First-principles data

## VWCrN3 [P3m1, #156]
MACE-MPA-0 (machine-learned potential) results
enthalpy of formation: -0.57 eV atom⁻¹

## OsCoNiSi6 [P3m1, #156]
GGA-PBE results
DOS within ~0.2 eV of EF: 0.358 states/eV per atom

## PdIn [Pm-3m], at 2.5 GPa
rSCAN results
DOS within ~0.2 eV of EF: 0.310 states/eV per atom
⟨vF⟩: 11.61 10⁵ m/s

## Cr3Pd5Pb2 [R-3m, #166]
GGA-PBE results
total magnetic moment per atom: 0.02 μB per atom

## Ge3N4 [P31c], -2.4% biaxial strain in the (0001) plane
GGA-PBEsol results
remark: doubtful
hole effective mass (harmonic mean over directions): 1.492 m_0

## Ni2AgSn [Fm-3m, #225]
GGA-PBEsol results
density of states at the Fermi energy: 0.541 states/eV per atom
⟨vF⟩: 6.416 10⁵ m/s
G_VRH: 36.08 GPa
Hill-averaged Young's modulus: 100.6 GPa
C11: 171.4 GPa
C12: 152.8 GPa

## titanium dibromide (TiBr2) [P-3m1, #164]
PBE+D3(BJ) results
atomic volume: 22.6 Å^3/atom

## ordered Mg0.4Zn0.6O [I-4m2, #119], under 3 GPa
GGA-PBE results
theoretical lowest direct band-gap energy E_dir: 1.583 eV
experiment: Mg0.4Zn0.6O (alloy, wurtzite, P63mc): optical gap = 4.35 eV (film, 298 K, approximate, excitonic absorption edge, barrier layers, optical transmittance)